At the ωB97M-V/SMD//B3LYP-D4 with no outer waters level, aqueous [TiO(C2H2O3)(OH)2]²⁻ (distorted trigonal bipyramidal, singlet, ligand bound by 1 alcohol O and 1 carboxyl O; ligand, in any protonation state: glycolate) shows a Wiberg bond order from Ti to the ligand's alcohol O of 0.62, a Ti–O(carboxyl) Wiberg bond index of 0.32, a WBI for the terminal Ti–oxo bond of 1.67, a WBI_min(Ti–OH) of 0.65 and a max. WBI(Ti–OH) of 0.73.